Calculated properties

Calculations on TaNb6Au (Pm-3) with LDA (remark: doubtful: the average over energy may be far from the value at the Fermi level itself, and can even change the other way) yield an average DOS within approximately ±0.2 eV of the Fermi level of 1.352 states/eV per atom.
With optB86b-vdW, we obtain for BaCu3O4 (Cmmm) an average DOS within approximately ±0.2 eV of the Fermi level of 0.321 states/eV per atom, a spin polarisation near the Fermi level of 0.13 % and a maximum local spin moment of 0.227 μB.
Calculations on CrB3 (R-3m, no. 166) (in the unit cell of WB3) with PBEsol (remark: doubtful: the average over energy may be far from the value at the Fermi level itself, and can even change the other way) yield an average DOS within approximately ±0.2 eV of the Fermi level of 0.421 states/eV per atom.
Calculations on GaZn2SrSi (I4mm, no. 107) with LDA yield an average DOS within approximately ±0.2 eV of the Fermi level of 0.247 states/eV per atom.
With LDA, we obtain for NbHfWO6 (P1, no. 1) an average DOS within approximately ±0.2 eV of the Fermi level of 0.463 states/eV per atom.
Calculations on AlZnCu6 (P-6m2, no. 187) with HISS yield an average DOS within approximately ±0.2 eV of the Fermi level of 0.234 states/eV per atom.
With r²SCAN, we obtain for MoAlC (P4/nmm) an average DOS within approximately ±0.2 eV of the Fermi level of 0.462 states/eV per atom, an intraband plasma frequency ω_p (isotropic average) of 6.574 eV, an in-plane Drude plasma frequency of 7.705 eV, a ħω_p,c of 3.300 eV, a directionally averaged resistivity–mean free path product of 8.356 10⁻¹⁶ Ω m² and a product of resistivity and electron mean free path in the ab plane of 6.226 10⁻¹⁶ Ω m².
Calculations on SnZnInLa (Pmmm, no. 47) with LDA yield an average DOS within approximately ±0.2 eV of the Fermi level of 0.479 states/eV per atom.